Computed values

Task: estimate the RPBE at r2SCAN's lattice result for N on O's site next to interstitial H in alpha-quartz SiO2 in P3221 (charge 0, C1 symmetry, local vibrational mode: the 3rd highest of 3, an asymmetric Si-N-Si stretch, in a phonon gap) (remark: its lab check passed, but had no case like this).
Answer: wave number within the harmonic approximation 983 cm-1

Task: estimate the r2SCAN+rVV10 result for the band of the wag of NH2 bonded to Si (mixed with the Si-N stretch of NH2 bonded to Si; 4 modes per cell) at the reacting site before the step N-H* + MoO2Cl2 → N-MoO2Cl* + HCl on dimerized Si(100)-(2×1) slab with one Si–NH2 and one Si–H bond per dimer (all Si–NH2 on the same side of the row) (in-plane cell area of 1.2 nm²).
Answer: harmonic freq. (intensity-weighted avg.) 532 cm-1 and ω_harm (D in place of H) 427 cm-1